According to GGA-PBEsol, Pt-site Cu in Pt-Sn compound Pt<sub>2</sub>Sn<sub>3</sub> (P6<sub>3</sub>/mmc) (25% Cu-doped) has a DOS within ~0.4 eV of E<sub>F</sub> of 0.333 states/eV per atom.
According to HSE, Ge substituting for C in WMo2C3 (P-62m) (1 in 18) has a DOS within ~0.4 eV of E<sub>F</sub> of 0.168 states/eV per atom.
According to SCAN, the Nb-Mo-Ru compound Nb<sub>3</sub>MoRu<sub>2</sub> (P4/mmm) has a DOS within ~0.4 eV of E<sub>F</sub> of 0.816 states/eV per atom.
At the optB88-vdW level, a neutral Ge vacancy in Sr2Pd3Ge (R-3m) (24-atom cell, from the pure elements) (remark: doubtful: it includes the strain energy of another functional's geometry) shows a formation energy of 2.06 eV.
According to vdW-DF-cx, AgCl<sub>4</sub> (silver chloride) (C2/m) has a calculated band-gap energy of 0.00 eV.
According to HSE, the (100) surface of Hg4 Se2 Te3 Zn1 (Imm2) (6.6 Å slab) has a calculated band-gap energy of 1.33 eV.
According to r²SCAN, the (100) surface of Sr2Cu3O5 (Cmmm) (5.8 Å film) has a surface energy γ of 1.03 J/m2.
At the HISS level, the (001) surface of Cu<sub>2</sub>ZrS<sub>3</sub> (copper zirconium sulfide) (C2/m) (12.8 Å slab) shows a calculated band-gap energy of 1.82 eV.
At the HSE level, a neutral Y-on-In antisite defect in La-Y-In compound LaY<sub>2</sub>In<sub>6</sub> (P6/mmm) (27 atoms per supercell) shows a DOS within ~0.4 eV of E<sub>F</sub> of 0.355 states/eV per atom.
At the HSE level, the (010) surface of V2CuGa (P21/m) (6.2 Å film) (remark: doubtful: it includes the strain energy of another functional's geometry) shows a surface energy γ of 2.07 J/m2.
At the GGA-PBEsol level, a neutral vacant Si site (next to 2 Ir and 7 Ti) in Ti<sub>3</sub>Ir<sub>2</sub>Si<sub>3</sub> (titanium iridium silicide) (Cmcm) (48 atoms per supercell) shows a DOS within ~0.4 eV of E<sub>F</sub> of 0.675 states/eV per atom.
According to r2SCAN+SOC, Po-site Sn in La4 Po1 Te3 (Pm-3m) (substitution level 1/4) (remark: doubtful: it includes the strain energy of another functional's geometry) has a substitutional energy of 0.32 eV.
At the GGA-PBEsol level, the (100) surface of SrLaNiO<sub>4</sub> (strontium lanthanum nickel oxide) (I4mm) (5.7 Å slab) (remark: doubtful) shows a vacuum work function of 3.87 eV.
According to DFT-LDA, a neutral vacant Mg site (site 7 of 7) in Mg-Ga-Sn compound Mg<sub>14</sub>GaSn (Amm2) (32-atom supercell, referenced to the pure elements) (remark: doubtful: it includes the strain energy of another functional's geometry) has a formation energy of 0.69 eV.
At the HISS level, a (100) film of CaRuSn (about 9 Å thick (on the ordered crystal's own axes), with Sr for the outermost Ca) shows a DOS within ~0.2 eV of E<sub>F</sub> of 0.335 states/eV per atom.
According to GGA-PBEsol, CuFeI<sub>4</sub> (copper iron iodide) (C2) has a largest atomic spin magnetic moment of 3.438 Bohr magnetons.